Task: estimate the PBE result for MgZnO2 (Pmn2_1) (biaxially strained by +1.6% in the (001) plane).
Answer: total energy per atom referenced to zero strain 3.704 meV per atom and average in-plane stress (tensile positive) 3.033 GPa

Q: What does SevenNet-l3i5+D3(BJ) (machine-learned potential) give for Mg4Se3S (Pm-3m) (+1.2% shear, axes [001] and [110])?
A: The total energy per atom referenced to zero strain is 0.356 meV per atom and the tangential stress is 0.492 GPa.

Q: What does LAK give for In4GaP3Sb2 (R3m) (-3% biaxial strain in the (11-20) plane)?
A: The total energy per atom referenced to zero strain is 18.97 meV per atom and the average in-plane stress (tensile positive) is -3.550 GPa.

Q: What does PBEsol give for Mg2ZnO3 (P-3m1) (biaxially strained by -0.75% in the (0001) plane)?
A: The total energy per atom referenced to zero strain is 1.390 meV per atom and the average in-plane stress (tensile positive) is -2.868 GPa.

Task: estimate the PBEsol result for BaSrZr2O6 (Amm2) (biaxially strained by +1.2% in the (001) plane).
Answer: total energy per atom referenced to zero strain 3.595 meV per atom and average in-plane stress (tensile positive) 3.513 GPa

Task: estimate the MACE-MPA-0 (machine-learned potential) result for HfNb2TiO8 (Cmm2) (-3% uniaxial strain along [001]).
Answer: total energy per atom referenced to zero strain 7.076 meV per atom and tension-positive uniaxial stress -6.247 GPa

Task: estimate the PBE result for Na2TaBiO6 (P4/mmm) (-2% uniaxial deformation along [100]).
Answer: total energy per atom referenced to zero strain 5.884 meV per atom and tension-positive uniaxial stress -7.007 GPa

Q: What does PBE+D3(BJ) give for SiSSe (P3m1) (+1.5% shear, axes [1-100] and [0001])?
A: The total energy per atom referenced to zero strain is 0.156 meV per atom and the tangential stress is 0.170 GPa.

Q: What does SevenNet-l3i5 (machine-learned potential) give for CdIn2Se2Te2 (C2) (+1.5% uniaxial deformation along [100])?
A: The total energy per atom referenced to zero strain is 0.964 meV per atom and the tension-positive uniaxial stress is 0.591 GPa.

Task: estimate the PBE result for SiC7 (P-43m) (biaxially strained by +1% in the (001) plane).
Answer: total energy per atom referenced to zero strain 3.282 meV per atom and average in-plane stress (tensile positive) 7.682 GPa

Q: What does LDA give for cubic KSF (biaxially strained by +1% in the (001) plane)?
A: The total energy per atom referenced to zero strain is 0.557 meV per atom and the average in-plane stress (tensile positive) is 0.642 GPa.

Q: What does PBE+D3(BJ) give for TaWS4 (Cm) (ε = +3.6% along [100], all other strain components zero)?
A: The total energy per atom referenced to zero strain is 3.428 meV per atom and the tension-positive uniaxial stress is 1.709 GPa.

Q: What does MACE-MPA-0 (machine-learned potential) give for RuNbO4 (Cmmm) (-0.8% uniaxial strain along [100])?
A: The total energy per atom referenced to zero strain is 0.642 meV per atom and the tension-positive uniaxial stress is -2.195 GPa.

Task: estimate the SevenNet-0 (machine-learned potential) result for GaAl5P6 (Cm) (-1.6% uniaxial deformation along [010]).
Answer: total energy per atom referenced to zero strain 1.462 meV per atom and tension-positive uniaxial stress -1.372 GPa

Task: estimate the MACE-MPA-0 (machine-learned potential) result for Ga5Al3P4As4 (R3m) (+2% biaxial strain in the (10-10) plane).
Answer: total energy per atom referenced to zero strain 7.905 meV per atom and average in-plane stress (tensile positive) 2.790 GPa

Q: What does SCAN give for Ba2TiSnO6 (P4/mmm) (biaxially strained by +1.6% in the (001) plane)?
A: The total energy per atom referenced to zero strain is 6.838 meV per atom and the average in-plane stress (tensile positive) is 5.144 GPa.